DFT results

## (100)-oriented orthorhombic Pt<sub>2</sub>Cu<sub>5</sub>Ge surface (space group Pbam), 13.1 Å thick
DFT-r2SCAN results
mean distance to the nearest neighbour: 2.501 Å
distance between the film's outermost nuclei: 12.51 Å
shortest distance between two atoms: 2.414 Å